Calculated properties

crystal, symmetry, case, functional, remark, result
gaseous Mo(CO)2(CNMe), -, name: dicarbonyl(methyl isocyanide)molybdenum, CCSD(T)//ωB97X-D3(BJ), not checked against measurements; a ground state's spin is unsure, adiabatic ionization potential 6.94 eV
zinc-blende GeSi, -, "complex of a vacancy on the Si sublattice and a vacancy on the Si sublattice, atomically ordered alloy, net magnetization 1 μB/cell (q = +1), 0 μB/cell (q = 0)", HISS, the same atoms are lower as another defect; it has rearranged away from the named sites; the spin is unsure; may be a broken-symmetry spin state; such values missed their lab check, "Franck–Condon energy EFC in final charge state +1, from the ground-state geometry of initial charge state 0 0.13 eV; Huang–Rhys factor for lattice relaxation after the charge-state change 0 → +1, evaluated in charge state +1 10; 1D effective phonon energy ħΩ, charge +1, +1/0 CCD 13 meV; Franck–Condon energy EFC in final charge state 0, from the ground-state geometry of initial charge state +1 0.17 eV; Huang–Rhys factor for lattice relaxation after the charge-state change +1 → 0, evaluated in charge state 0 12; 1D effective phonon energy ħΩ, charge 0, +1/0 CCD 14 meV"
reaction H2* → 2 H* on Si-terminated hexagonal MoSi2(10-11), -, -, harmonic transition-state theory on rev-vdW-DF2, this method missed its lab check on barriers, "log10(k1/s⁻¹), forward step, T = 200 °C 3.0; log10(k1/s⁻¹), forward step, T = 300 °C 4.1; log10(k1/s⁻¹), forward step, T = 400 °C 4.8; log10 of the reverse rate coefficient in s⁻¹ per surface site at 300 °C, for unit coverages of the reacting species 0.4; common logarithm of the reaction probability per molecule striking the surface from the gas at 300 °C -7.2"
aqueous reaction HOOCCOOH + Sn(OH)3(OGa(OH)2(H2O)) → Sn(OH)3(OC(O)(C(O)(OH))) + Ga(OH)3(H2O), -, "undissociated species, c = 1 mol/L, pure H2O as implicit solvent only", PBE0-D3(BJ)/SMD//B3LYP-D4, checked against only a few measurements, reaction Gibbs energy ΔrG at 25 °C -2.1 kJ/mol
cubic In₂O₃, -, "Ni replacing In, charge 0, spin 1/2, on the In site with 6 O at a mean 2.18 Å, about Ci symmetry, nucleus: O with 1 Ni at 1.96 Å and 3 In at 2.19 to 2.25 Å, 1.96 Å from the atom with the most spin, mean of 2 alike", PBEsol on HSE06 geometries, -, ¹⁷O A_iso -7.38 MHz; A_dip(¹⁷O) (A∥ = A_iso + 2A_dip) -1.32 MHz; ¹⁷O NQCC -4.45 MHz; local spin population from Voronoi analysis 0.002 electrons
Ni(PF3) adsorbed on Si-terminated NiSi2(111), -, -, rev-vdW-DF2, -, Bader net charge Q_ads -0.21 e; Δφ on adsorption at 1.15 nm² per adsorbate 0.15 eV; highest harmonic wavenumber of the adsorbate 827 cm-1
B20 CoSi, -, Au replacing Co, GGA-PBEsol, not checked against measurements, lowest principal value of the force dipole tensor (positive when it dilates the crystal) 13.0 eV; intermediate eigenvalue of the elastic dipole tensor (positive for lattice expansion) 13.0 eV; largest principal value of the elastic dipole tensor (positive for lattice expansion) 16.3 eV
perovskite SrTiO3 with 1 Ba for Sr in 4 formula units, -, "(111) film clamped to the lattice of SrRuO3, space group Pm, pseudocubic axes a ≤ b ≤ c, single domain at 0 K and fixed strain", DFT-LDA, "the same calculation in r2SCAN+rVV10 missed its lab check; a very soft mode makes the permittivity uncertain normal to the film; functionals disagree over twofold along one direction; functionals disagree on how polar it is; for one orientation of the dopants; the cell is polar, so this may be a frozen ferroelectric's response; its symmetry isn't settled; omits the quantum motion that keeps real SrTiO3 non-polar", lowest principal static k-value 378; middle eigenvalue of the static dielectric tensor 550; maximum principal static relative permittivity 1900
the gas-phase dissociative ionization e⁻ + BCl(PH3) → B(PH3) + Cl⁺ + 2 e⁻, -, -, PBE0-D3(BJ)//ωB97X-D3(BJ), not checked against measurements; a ground state's spin is unsure; the neutral has a lower form, thermochemical threshold Eth(0 K) 17.62 eV
isolated neutral Cl–Zn diatomic system, -, energetically most favorable electronic state identified, scalar-relativistic r2SCAN, -, E_HOMO at R = 1.8 Å -5.51 eV; E_HOMO at R = 2 Å -5.88 eV
W2C, P-31m, "Ni migration by the vacancy mechanism, on W's site, paired with a vacancy of W", r²SCAN, not checked against measurements; activation energies built on it missed their lab check, "migration barrier within the (001) plane 2.80 eV; upper-bound activation energy for migration in three dimensions 2.85 eV; highest saddle-point energy for solute jumps, relative to the most stable solute–vacancy pair 1.38 eV"
gas-phase reaction PtCl₂(CO)₂ + HCOOH → Pt(HCOO)Cl(CO)₂ + HCl, -, -, PW6B95-D3(BJ)//ωB97X-D3(BJ), the same calculation in ωB97M-V missed its lab check on transition metals' reaction enthalpies, reaction enthalpy ΔHr (298 K) 32.8 kJ/mol
gas-phase electron-impact dissociative ionization e + CF₂Cl → CFCl⁺ + F + 2e, -, -, CCSD(T)//ωB97X-D3(BJ), not checked against measurements, thermochemical threshold Eth(0 K) 14.05 eV
amorphous In-Ga-Zn oxide (In:Ga:Zn = 3:1:1), -, "O atom (bonded to 3 In at 2.02 to 2.09 Å), defect-free, quenched sample 4", HSE06 on r2SCAN geometries, such values missed their lab check; a learned potential made the glass, ¹⁷O QCC (C_Q) 4.39 MHz
"Al-terminated CsCl-type NiAl(100) with 6.9 N atoms per nm², deposited at random and annealed", -, "2 structures sampled and averaged, surface repeat unit of 131 Å²", r²SCAN, not checked against measurements, fraction of reflected electrons with conserved in-plane wavevector 0.29; probability of electron reflection into another band 0.17
carbon-depositing step CHCCHC* → CHCCH* + C* on the (111) face of iridium, -, -, rev-vdW-DF2, this method missed its lab check, transition-state energy relative to the adsorbed reactant 1.58 eV
gaseous Sn(dmamp)2, -, name: bis(1-dimethylamino-2-methyl-2-propoxo)tin, ωB97X-D3(BJ), -, shortest Sn–O bond length (central atom to ligand) 2.034 Å; longest Sn–O distance from the central atom to a ligand 2.051 Å; shortest Sn–N bond length (central atom to ligand) 2.426 Å; longest Sn–N distance from the central atom to a ligand 2.542 Å; θ(N–Sn–N) 145 °; smallest angle subtended at tin by its nitrogen and oxygen neighbours 74 °
the gas-phase reaction Si(OMe)3(OEt) → SiH(OMe)3 + MeCHO, -, -, ωB97M-V//PBE0-D3(BJ), not checked against measurements, ΔrH(298 K) 184.8 kJ/mol; ΔGr at 298 K and 1 bar 130 kJ/mol; ΔGr at 500 K and 1 bar 91 kJ/mol; ΔGr at 700 K and 1 bar 52 kJ/mol
Si, Fd3̄m, "Pb dopant on the Si lattice site at the positive (interstitial) Frank partial, Burgers vector 1/3⟨111⟩, line along ⟨110⟩, fault plane (111), core structure: 5/7 ring, with every atom fourfold, one defect per 15.4 Å of line", dielectric-dependent r2SCAN hybrid on r2SCAN geometries, the same calculation in r2SCAN missed its lab check, "defect–dislocation binding energy for q = 0, positive for attraction 0.87 eV"
OH-terminated amorphous SiO₂ (4.1 OH nm⁻²), -, "N atom (in C4H12N, which has no bond to the surface; bonded to 3 H and C; donating 2 H bonds to O) of reacted tBuNH2 (turned into C4H12N (with H from the slab, with no bond to the surface)), coverage = 0.69/nm2", PBEsol ΔSCF on r2SCAN+rVV10 geometries, "its lab check passed, but had no case like this; one small patch, and a learned potential made the glass; the surface is metastable, as it has a lower form; other products may be lower", "N 1s BE (vs. E_vac of the adsorbate-free surface, one-point calibration to experiment) 407.17 eV"
polar Pca2₁ HfO₂ containing Ni on 6.25% of cation sites together with compensating O-site vacancies on 3.12% of O sites, -, "unstressed, disorder represented by a single Hf₃₀Ni₂O₆₂ quasirandom cell", r²SCAN, not checked against measurements, BH 211 GPa; GH 102 GPa
amorphous oxide with a metal composition of In:Ga:Zn = 1:2:1, -, "In atom (neighbours O at 2.12, 2.15, 2.21, 2.22, 2.27 and 2.27 Å; nearest metal Ga at 2.99 Å; 4.83 Å from the defect) at an O vacancy (charge +1; the missing O was bonded to 2 Ga and 1 Zn; nearest metals Ga at 1.6 Å, Zn at 2.6 Å, Ga at 2.7 Å, Ga at 2.9 Å and Ga at 3.1 Å)", r²SCAN, not checked against measurements; a learned potential made the glass; this method's Ga and In couplings were 30 to 70% too small in two measured radicals; the isotropic part lacks core polarization; this form is never the stable one in HSE06, ¹¹⁵In Fermi contact hyperfine coupling 77.5 MHz; smallest-magnitude principal value of the ¹¹⁵In hyperfine tensor 75.3 MHz; principal value of A(¹¹⁵In) with the second-largest magnitude 75.7 MHz; ¹¹⁵In HFCC (largest-magnitude principal component) 81.3 MHz
indium nitride (InN), P6₃mc, "Tl solute atom at an In lattice site near the I2 SF on (0001), q = 0", r²SCAN, -, "Q_Bader(Tl), site nearest the fault plane 1.11 e; nearest-neighbour distance of Tl at the site closest to the fault plane 2.247 Å; Bader charge on Tl in the bulk-like region far from the fault 1.13 e; dNN(Tl) far from the fault 2.244 Å; relaxation volume Ω_rel in the bulk-like region distant from the fault 3.7 Å3"
an isolated pair of neutral O and Ca atoms, -, "lowest electronic state found, spin-unrestricted", scalar-relativistic CCSD(T), unlike r2SCAN's, 2M_S at R = 0.4 Å 2; 2M_S at R = 0.45 Å 2